Simulation summary

## Bi1 Rh1, (10-10) slab, ca. 7 Å thick, outermost bismuth exchanged for magnesium
RPBE results
vacuum work function: 3.32 eV

## orthorhombic NiGe, (001) facet, film thickness 5.7 Å
DFT-LDA results
vacuum work function: 4.58 eV

## TiMoN2 (space group P-6m2), (11-20) surface, 4.3 Å film
DFT (PBE) results
vacuum work function: 3.48 eV

## Ta2NiSe5 (space group Cmcm), sheet, 2 layers
rev-vdW-DF2 results
vacuum work function: 5.08 eV

## Be2 Co1 Mn1 (space group Fm-3m, No. 225), (110) facet, film thickness 5.6 Å
DFT (PBE) results
vacuum work function: 4.80 eV

## Hf3 Sc1, (0001) slab, ~10 Å thick
DFT (PBE) results
vacuum work function: 4.19 eV

## Al3 In1 (space group I4/mmm, No. 139), (100) facet, film thickness 8.4 Å
DFT-LDA results
vacuum work function: 4.41 eV

## BaPtAs (space group P213), (001) surface, 10.2 Å film
DFT (PBE) results
vacuum work function: 3.15 eV

## Cr (space group Im-3m, No. 229), (001) facet, film thickness 5.6 Å
r2SCAN meta-GGA results
remark: doubtful
vacuum work function: 4.00 eV
observed: Cr (α, bcc, Im-3m): work function = 4.5 eV

## Nb1 S3 Se1 W1 (space group C2/m, No. 12), 2D slab, 2-layer slab
vdW-DF2 results
vacuum work function: 6.17 eV

## Ge1 Ni1 Pd1 Si1 (space group Pmm2, No. 25), (110) facet, film thickness 7.0 Å
r2SCAN meta-GGA results
vacuum work function: 4.80 eV

## As1 Nb2 P1 (space group Imm2, No. 44), (010) facet, film thickness 5.1 Å
DFT (PBEsol) results
vacuum work function: 4.46 eV